DFT results

We ran r2SCAN on YPd2Sn (Pna21) and found that its energy of formation is -0.87 eV per atom.